| Compound | Functional | Average DOS within approximately ±0.2 eV of the Fermi level [states/eV per atom] | Average v_F [10⁵ m/s] | Spin polarisation of the electronic states near the Fermi level [%] | Maximum atom-resolved spin moment [Bohr magnetons] | measured |
|---|---|---|---|---|---|---|
| tetrataenite (NiFe) | PBE | 0.637 | 4.658 | -45.74 | 2.632 | Fe0.5Ni0.5 (alloy, Fm-3m): ordered moment = 2.6 μB (for Fe, neutron diffraction and magnetometry) |